Computed values

CuGaSeS (space group I212121), 1:1 superlattice
functional: DFT-PBE
density: 4.868 g/cm³
mean distance to the nearest neighbour: 2.350 Å
lattice constant a: 5.494 Å
lattice constant b: 5.532 Å
lattice constant c: 10.97 Å
mean distance from Se to its 4 nearest neighbours: 2.444 Å

CsNaTe (space group P4/nmm)
functional: DFT-PBE
energy of formation: -1.0 eV/atom

InS, sheet, two layers, parallel, S over In
functional: HSE06@PBE
computed band gap: 2.1 eV

Bi2SeTe2, nanosheet, bilayer, parallel stacking, Te over Se
functional: DFT-r2SCAN
remark: doubtful
electron affinity: 5.2 eV

SbAsS2I2 (space group P21/m), 2:2 superlattice
functional: PBE+D3(BJ)
mean distance from Sb to its 3 nearest neighbours: 2.618 Å
mean distance from As to its 3 nearest neighbours: 2.470 Å

In6PNAs4 (space group Pmm2), 1 + 1 superlattice
functional: DFT-PBEsol
remark: doubtful
shear modulus (Hill average): 29.05 GPa
Young's modulus (Hill average): 75.65 GPa
Poisson's ratio (Hill average): 0.302
Vickers hardness (empirical estimate): 4.386 GPa
longitudinal speed of sound in a polycrystal: 4.249 km/s
transverse speed of sound in a polycrystal: 2.262 km/s

GeSb2S4, nanosheet
functional: DFT-HSE06
remark: doubtful
ionization energy: 5.3 eV

In3GaTeSeS2 (space group P3m1), 1 + 1 superlattice
functional: PET-OMat-S+D3(BJ) (machine-learned potential)
volume: 28 Å³/atom

LaCeCu2Sn2 (space group P-6m2), 2:2 superlattice
functional: DFT-PBEsol
energy of formation: -0.5 eV/atom

Ge2SnSiO8 (space group P1), 1:1 superlattice
functional: DFT-PBEsol
shear modulus (Hill average): 19.41 GPa
Young's modulus (Hill average): 39.94 GPa
highest zone-centre vibration of the computed cell: 1023 cm⁻¹
Poisson's ratio (Hill average): 0.029
longitudinal speed of sound in a polycrystal: 3.254 km/s
transverse speed of sound in a polycrystal: 2.267 km/s

Bi2Se3 (bismuth(III) selenide), nanosheet, two monolayers in the same orientation, selenium above selenium
functional: DFT-HSE06
ionization energy: 6.0 eV

InMnO3 (space group P63/mmc)
functional: RPBE
remark: not the ground state; doubtful: it includes the strain energy of another functional's geometry
energy of formation: -1.5 eV/atom

Pt2GeSi (space group Pmc21)
functional: vdW-DF-cx
remark: doubtful: it includes the strain energy of another functional's geometry
energy of formation: -0.6 eV/atom

HfTiGe2 (space group Pmma)
functional: TPSS
density of states within about 0.4 eV of the Fermi level: 0.515 states/eV per atom

L10 PdPt (space group P4/mmm), 1:1 superlattice
functional: PET-OMat-S (machine-learned potential)
volume: 15 Å³/atom

GaNiZn2Sb2 (space group P-4m2), 1:1 superlattice
functional: DFT-PBEsol
energy of formation: 0.0 eV/atom

ScGaS3, sheet, two layers, parallel, S over a deeper S
functional: PBE+D3(BJ)
remark: doubtful: the k-mesh, or the interpolation on it, may be too coarse
work function: 3.6 eV

Sb2SeTe2, nanosheet
functional: MS2
remark: doubtful: it includes the strain energy of another functional's geometry
energy of formation: -0.1 eV/atom

Na6BiP (space group P-3m1), 2:2 superlattice
functional: PET-OMat-S (machine-learned potential)
bulk modulus: 19 GPa

ZrS2, sheet
functional: rSCAN
computed band gap: 1.4 eV

MoTe2 (molybdenum ditelluride), nanosheet, 2L, θ = 180°, Te-over-hollow registry
functional: DFT (LDA)
computed smallest direct gap: 1.207 eV

BaSrTiSnO6 (space group P4mm), 1 + 1 superlattice
functional: DFT-PBEsol
volume: 13 Å³/atom

Zn2GeSe4 (space group I-42m)
functional: DFT (LDA)
energy of formation: -0.5 eV/atom

HfTiTa2N4 (space group P2/m)
functional: LAK
remark: doubtful: it includes the strain energy of another functional's geometry
energy of formation: -1.3 eV/atom